DFT results

We ran a mean-field microkinetic model on optB88-vdW//rev-vdW-DF2 (worse than guessing on published processes) on the Pt(CH2CHCH2)2/SiHCl3/H2 thermal ALD process for PtSi on Si-terminated PtSi(011) (b < a < c) (doses: 10 Pa for 2 s then 100 Pa for 10 s then 100 Pa for 10 s, with 5 s purges) (remark: this model missed its lab check; growth from the precursor alone may be false; the model has no sink for the precursor's carbon, so any that stays limits growth; saturation is unsure, as dense layers rebuild the surface; no growth of PtSi, with solid C favoured; that may be false, as this functional puts deposition too far uphill) and found that its net number of Pt atoms deposited per unit area per cycle at 100 °C is 0.00 atoms/nm² and its net number of Si atoms deposited per unit area per cycle at 100 °C is 0.00 atoms/nm².